{"compound": "GaAlSb₂", "space_group": "R3m", "method": "GGA-PBEsol", "softest optical mode frequency at q = 0 (negative if unstable) [cm^-1]": 44.06}
{"compound": "cuprite copper(I) oxide", "system": "under uniaxial strain of +1.5% in the [001] direction", "method": "rigid-ion Morse (force field)", "softest optical mode frequency at q = 0 (negative if unstable) [cm^-1]": -36.90}
{"compound": "LiAuCl₂", "space_group": "R3̄m", "method": "r2SCAN+D3(BJ)", "V/N [Å³/atom]": 18.7}
{"compound": "Ba₂Sb", "space_group": "I4/mmm", "method": "vdW-DF2", "ΔE_f [eV per atom]": -1.00}